First-principles data

Sr₃SSe₂ (#71) | DFT-PBEsol | V/N 28.8 Å^3/atom
K3Ta2PbO9 (P-3m1), neutral Pb-on-Ta antisite, 30-atom cell, from the pure elements | DFT (LDA) (remark: doubtful: it includes the strain energy of another functional's geometry) | formation enthalpy 10.71 eV
V₄AuC₂S (#187), neutral sulfur on the gold site, pure-element reservoirs, 32-atom supercell | DFT-PBEsol | formation enthalpy -0.36 eV
intermetallic Cs₃RbHg₂Sn₂ (#6), strontium-for-rubidium substitution, 1-in-4 replacement | DFT-HSE06 | calculated largest E_g near the Fermi energy 0.461 eV | calculated ε(lowest unoccupied) − ε(highest occupied) 0.000 eV
intermetallic Fe₃Co₈Ni₂ (#12) | SCAN+rVV10 | near-Fermi-level density of states (DOS, window half-width ≈ 0.4 eV) 0.727 states/eV per atom | spin polarisation near the Fermi level -62.67 % | maximum spin magnetic moment on a single atom 2.847 μB
MgGa2Te4 (I-42m), (101) surface, 16.1 Å film | DFT-r2SCAN | VBM depth below vacuum 5.61 eV
intermetallic BaPt₂Ga₂ (#139), strontium-for-barium substitution, 1-in-5 replacement | SG4 (remark: doubtful: it includes the strain energy of another functional's geometry) | substitution energy -0.16 eV
Nb5V (C2/m), (110) surface, 6.1 Å film | DFT (LDA) | calculated bandgap energy 0.00 eV